First-principles data

Ca1 Ge1 in Cmcm, No. 63 by r²SCAN => formation energy -0.76 eV/atom
As1 H1 O2 in Pc, No. 7 by r2SCAN+D4 => volume per atom 12.9 Å³/atom
Sc3 Yb1 in Pm-3m, No. 221 by r²SCAN => volume per atom 27.2 Å³/atom
Dy4 Ge3 S12 in R3c, No. 161 by r²SCAN => volume per atom 21.5 Å³/atom
Sc5 Sn3 in P63/mcm, No. 193 by r²SCAN (remark: the magnetic order is undecided) => magnetization M 0.00 μB per atom
Au2 Li2 Na1 Pd1 in P4/mmm, No. 123 by r²SCAN => calculated density 9.49 g/cc, energy above the convex hull of competing phases 59 meV atom⁻¹, E_coh per atom 2.93 eV/atom, DOS at E_F 0.22 per eV per atom
Au1 Cs2 Sb1 in Cmcm, No. 63 by r2SCAN+rVV10 with independent particles and r2SCAN+rVV10's gap, where absorption reaches 1 per μm (remark: by direct transitions alone, 0.27 eV above the indirect gap) => photon energy at which the absorption coefficient reaches 1 μm⁻¹ 1.52 eV
Li1 N1 Sn1 in R-3m, No. 166 by r2SCAN+rVV10 => electron effective mass m* 0.45 m_0